DFT results

- Co<sub>2</sub>Pt (Cmcm, no. 63), -3.6% [100] uniaxial strain: LDA (remark: doubtful) magnetocrystalline anisotropy per atom (positive favours an easy axis over an easy plane) 0.347 meV per atom, uniaxial magnetocrystalline anisotropy constant K<sub>u</sub> (positive for easy axis) 4.766 MJ/m³
- Ti<sub>3</sub>MoRu<sub>3</sub>Co (P4mm, no. 99): LDA (remark: doubtful) magnetocrystalline anisotropy per atom (positive favours an easy axis over an easy plane) -0.002 meV per atom, uniaxial magnetocrystalline anisotropy constant K<sub>u</sub> (positive for easy axis) -0.022 MJ/m³, atomic orbital magnetic moment (most magnetic element) 0.034 Bohr magnetons